Calculated properties

K3Nb2S11 in C2/c; HSE; calculated VBM–CBM gap 2.32 eV
SrRh(PO4)2 in C2/m; r²SCAN; elastic constant C11 118 GPa; elastic constant C12 54.0 GPa; elastic constant C13 29.8 GPa; elastic constant C22 220 GPa; elastic constant C23 80.9 GPa; elastic constant C33 132 GPa